Simulation summary

At the TASK on r2SCAN geometries level, Bi-doped ZnO (P63mc, 2.78% of Zn sites substituted, 1.2×10²¹ cm⁻³) (periodic array of neutral dopants, at the undoped r2SCAN lattice, no spin-orbit coupling) (remark: not checked against measurements) shows a Fermi energy measured from the bottom of the conduction band for rigid filling of the undoped host bands with as many electrons of 1.139 eV and a N(E_F) of the undoped host with rigid bands filled to the same electron concentration of 2e+21 per eV per cm³.

According to r2SCAN meta-GGA, an In atom (bonded to 5 O; to 6 O without the defect; 2.44 Å from the defect) at an O vacancy (charge 0; the missing O was bonded to 1 In, 1 Ga and 2 Zn; nearest metals Ga at 1.3 Å, Zn at 1.8 Å, Zn at 1.9 Å, In at 2.4 Å and In at 3.3 Å) in amorphous InGaZnO_x (In/Ga/Zn molar ratio 2/3/1) (remark: such values missed their lab check, which had only other elements; a learned potential made the glass; the sign means little, as η is near 1) has a C_Q(¹¹⁵In) of -345 MHz and a quadrupolar asymmetry of 0.94.

At the HSE06 on r2SCAN geometries level, an O atom (of a hydroxyl; neighbours Ga at 1.90 Å (which has 4 O), Zn at 2.20 Å (4 O), In at 2.34 Å (6 O); H at 0.979 Å; 0.98 Å from the defect) at two interstitial H from a split H2 (charge 0; as one H on metal and a hydroxyl; the metals nearest to either H are Zn at 1.6 Å, Zn at 1.9 Å, Ga at 2.3 Å, Zn at 2.5 Å and In at 2.7 Å) in amorphous InGaZnO_x (In/Ga/Zn molar ratio 3/1/2) (remark: such values missed their lab check; a learned potential made the glass; includes a lasting rearrangement of the glass) shows a C_Q (e²qQ/h) of ¹⁷O of -5.76 MHz and a quadrupolar asymmetry of 0.35.

At the r2SCAN ΔSCF on r2SCAN+rVV10 geometries level, an Al atom (in AlHO; bonded to O, and to 3 O of the surface) of the adsorbed product of the step (O)2AlMe* + H2O → (O)2Al(OH)* + CH4 (earlier: AlMe3 monomer binds at O-H and loses Me as CH4, then the grafted group loses Me as CH4 to another O-H) on hydroxylated α-Al₂O₃(0001) surface with 15.3 bridging OH groups per nm² (coverage 0.73 per nm²) (remark: its lab check passed, but had no case like this; the product may have lower forms) shows an Al 2p3/2 chemical shift referenced to the substrate's own Al 2p3/2 line of 0.10 eV and an Al 2p3/2 CLS in the initial-state approximation, relative to the substrate peak of -0.46 eV.

According to one-shot HSE06 on r2SCAN+rVV10 orbitals and geometries, a free-standing (101) slab of tetragonal (P42/nmc) ZrO₂ with 6 cation layers (indexed on a 3.6 × 3.6 × 5.2 Å cell, with 2 H2O taken up on each face, doped with 1 Ge for Zr per 45 Å² cell, dopants in the second cation layer) (remark: the same calculation in r2SCAN+rVV10 missed its lab check) has a Ge segregation energy relative to the film center, negative when favorable of -0.380 eV per Ge.

According to LDA on r2SCAN+rVV10 geometries, Hf in place of Ti at the head-to-tail 90° domain wall on (101) in tetragonal PbTiO3 (charge 0, defect at (0.5, 0.5, 0.5) of the non-polar parent's cell, one defect per 89 Å² of wall) (remark: not checked against measurements) has a defect–wall interaction energy, with attraction counted as positive of 0.137 eV and a magnitude of ΔE between the domains on either side of the wall of 0.004 eV.

According to DFT (PBEsol), Ni randomly substituted for Al in Ni₃Al (#221) (12.0 per 100 lattice sites, or 48% of the Al sites, begun with parallel moments) (remark: any ferromagnetism of this host is weak, and may not be real) has a magnetic moment magnitude averaged over atoms of 0.33 Bohr magnetons and a highest absolute value of the atom-resolved magnetic moments m_i of 0.61 Bohr magnetons.

According to r2SCAN meta-GGA, the 11 O atoms (those within 4 Å of the defect) at an O vacancy (charge 0; the missing O was bonded to 2 In and 1 Ga; nearest metals Ga at 1.6 Å, In at 1.8 Å, In at 2.5 Å, In at 3.3 Å and In at 3.5 Å) in amorphous InGaZnO_x (In/Ga/Zn molar ratio 4/1/1) (remark: not checked against measurements; a learned potential made the glass) has a mean initial-state chemical shift in O 1s binding energy with respect to the same sites in the defect-free host of 0.04 eV.

According to r2SCAN meta-GGA, an O_As-O_As pair in zinc blende AlAs (#216) (charge +2, C2v symmetry, local vibrational mode: the 3rd highest of 10 found about its light atoms, shared by the defect's O and O) (remark: further local modes may be missing) has a modal KE fraction on the other defect O of 0.35, a fraction of the mode's kinetic energy on one of the two O atoms of the defect of 0.35, a fractional contribution to the kinetic energy of the mode from one aluminum atom located 1.90 Å from the defect oxygen of 0.10, a KE(Al)/KE(mode) for Al at 1.94 Å from defect O (maximum over 3 such atoms) of 0.04, a fractional contribution to the mode's kinetic energy from the 2nd largest contributor of 3 aluminum atoms 1.94 Å from the defect's oxygen of 0.04 and a kinetic energy distribution (KED) fraction for the 3rd most contributing of 3 Al atoms located 1.94 Å from the defect O of 0.02.

According to HSE06 hybrid DFT, an O_N-V_B pair in cubic BN (charge 0, spin 1, about C3v symmetry, nucleus: B with 4 N at 1.52 to 1.58 Å, 1.52 Å from the atom with the most spin, mean of 6 alike) has a ¹¹B quadrupolar coupling constant C_Q of -0.43 MHz, a η_EFG of 0.52, a ∫(ρ↑ − ρ↓) dV over the atom's Voronoi cell of -0.003 electrons, a net s-electron spin within the atom's projector augmented-wave sphere of -0.003 electrons and a spin-up minus spin-down p occupation in the atom's PAW sphere of -0.008 electrons.

According to r2SCAN+rVV10, the etch step (*N)HfF3 + HCl(g) → *NH + HfClF3(g) (HCl breaking the last Hf-N back bond; once the site has reacted with 2 HF; Hf in place of the reacting Si atom; the site also has a dative bond to *NH2) on β-Si₃N₄(0001) with a NH₂ coverage of 6.0 nm⁻² and a NH coverage of 6.0 nm⁻² (1.50 nm² cell) (remark: not checked against measurements; a proton is already shared or passed in the adsorbed state) has a reactant adsorption energy before reaction (negative means binding) of -1.12 eV.

According to r2SCAN+rVV10, a C atom (in C5H7NiO2; bonded to 3 H and C; one of 2 alike) of the adsorbed product of the step Si-H* + Ni(acac)2 → Si-Ni(acac)* + Hacac on H–Si(100)(2×1) with one Si–H bond per dimer atom (coverage 0.85 per nm²) (remark: the product may have lower forms) has a length of the C–H bond of 1.09 Å, a d_C-C of 1.50 Å and a height relative to the topmost heavy atom of the surface before adsorption of 4.2 Å.

According to r2SCAN meta-GGA, an O atom (bonded to 1 In and 2 Zn; 3.94 Å from the defect) at an O vacancy (charge +2; the missing O was bonded to 1 In, 1 Ga and 1 Zn; nearest metals Zn at 1.8 Å, In at 2.3 Å, Ga at 2.5 Å, Ga at 3.5 Å and In at 4.0 Å) in low-density a-InGaZnO₄ model with ρ = 5.24 g·cm⁻³ (remark: such values missed their lab check; a learned potential made the glass; includes a lasting rearrangement of the glass) has a C_Q (e²qQ/h) of ¹⁷O of 5.55 MHz and a quadrupolar asymmetry of 0.84.

According to LAK on r2SCAN geometries, 1.56 at.% Mn-substituted Si (Fd-3m, impurity density 7.7×10²⁰ cm⁻³) (periodic array of neutral dopants, at the undoped r2SCAN lattice, site symmetry -43m, no spin-orbit coupling) (remark: not checked against measurements) has a doped-to-undoped conduction band velocity ratio at the filling level for one electron per dopant, corrected for supercell band folding of 0.94, a spectral weight retained by the unfolded CB at the energy that one electron per dopant would fill it to of 84 %, a projection of the conduction band onto Mn atoms at the Fermi energy for one electron per dopant atom of 14 % and a pre-doping CB weight on the replaced atom at E_F for 1 e⁻ per dopant of 1.6 %.

At the BEEF-vdW on rev-vdW-DF2 geometries level, an ordered monolayer of the phosphonic acid C18H39O3P (R-PO(OH)2 → RPO3H* + ½ H2, R = octadecyl) on clean platinum (111) surface (4.28 molecules per nm², 2 per cell) (remark: this kind of calculation missed its lab check; such changes were mostly too negative) shows an overlayer-induced change in work function ΔW of -1.71 eV.

According to r2SCAN on r2SCAN+rVV10 geometries, the reaction Si-O + HCl → Si-Cl + H-O of one molecule with one Si-O bond in amorphous La2Si2O7 (at one 1.6 Å bond picked for a low transition state, with the attacked Si bonded to 4 O, and the leaving O to 1 Si and 2 La at angles of 95° and 116° to the bond) (remark: the same calculation in r2SCAN+rVV10 missed its lab check on reaction energies; a learned potential made the glass; other bonds change too; the search is unsure in glasses with a metal; the molecule falls apart with no barrier; the attacked bond doesn't fully break) has a reaction energy relative to the gas-phase molecule and the pristine glass (negative = exothermic) of 0.69 eV.